Simulation summary

[DFT-HSE06] baddeleyite-type HfO2, complex formed by the lithium interstitial and barium at the hafnium position: net spin moment (charge -1) = 0 μB